First-principles data

## NiCs2H4 in I4/mmm
DFT (LDA) results
remark: without LO-TO splitting
maximum zone-center phonon frequency (no LO-TO splitting): 1913 cm-1

## Ga2BP3 in Cm
DFT-PBEsol results
remark: without LO-TO splitting
maximum zone-center phonon frequency (no LO-TO splitting): 672 cm-1

## PtSn2Se6 in P-31m
optB88-vdW results
remark: without LO-TO splitting
maximum zone-center phonon frequency (no LO-TO splitting): 222 cm-1

## Sn4Rh3 in C2/m
DFT-PBEsol results
remark: without LO-TO splitting
maximum zone-center phonon frequency (no LO-TO splitting): 226 cm-1

## AlFrPo2 in C2/c
DFT-PBEsol results
remark: without LO-TO splitting
maximum zone-center phonon frequency (no LO-TO splitting): 314 cm-1

## Ga2SSe2 in Cm
DFT-PBEsol results
remark: without LO-TO splitting
maximum zone-center phonon frequency (no LO-TO splitting): 335 cm-1

## CoZrBC in P4/nmm
SevenNet-0 (machine-learned potential) results
remark: without LO-TO splitting
maximum zone-center phonon frequency (no LO-TO splitting): 1016 cm-1

## In5AgNi2Pd2 in P3m1
DFT-PBEsol results
remark: without LO-TO splitting
maximum zone-center phonon frequency (no LO-TO splitting): 211 cm-1

## AlZnTi2 in P4/mmm
DFT-PBEsol results
remark: without LO-TO splitting
maximum zone-center phonon frequency (no LO-TO splitting): 312 cm-1

## Zn2Ni6C in Fm-3m
DFT-PBEsol results
remark: without LO-TO splitting
maximum zone-center phonon frequency (no LO-TO splitting): 701 cm-1

## AlMoN2 in P3m1
DFT-PBEsol results
remark: without LO-TO splitting
maximum zone-center phonon frequency (no LO-TO splitting): 733 cm-1

## CaLaZn in I4mm
SevenNet-l3i5 (machine-learned potential) results
remark: without LO-TO splitting
maximum zone-center phonon frequency (no LO-TO splitting): 120 cm-1